DFT results

β-trisilicon tetranitride [#176], oxygen at the nitrogen position paired with germanium at the silicon position, charge 0, spin 1/2, on the N site with 3 Si at a mean 1.73 Å, about Cs symmetry, nucleus: N with 3 Si at 1.74 Å, 3.76 Å from the atom with the most spin; r²SCAN on HSE06 geometries (remark: this charge is never the stable one; in a test radical the isotropic part was over 25% off the all-electron value); isotropic ¹⁴N hyperfine coupling a 1.67 MHz; axial ¹⁴N hyperfine coupling b (A∥ = a + 2b) 0.81 MHz
wurtzite gallium mononitride, interstitial nitrogen paired with aluminum at the gallium position, charge +2, spin 1/2, about C1 symmetry, nucleus: N with 1 N at 1.18 Å and 1 Al at 1.91 Å, part of the defect and with the most spin; HSE06 hybrid DFT; isotropic ¹⁴N hyperfine coupling a 18.6 MHz; axial ¹⁴N hyperfine coupling b (A∥ = a + 2b) 30.2 MHz; quadrupole coupling eQVzz/h of ¹⁴N 5.34 MHz; field-gradient asymmetry η 0.05; net spin on the atom (in its Voronoi cell) 0.533 electrons; net s spin on the atom (in its PAW sphere) 0.012 electrons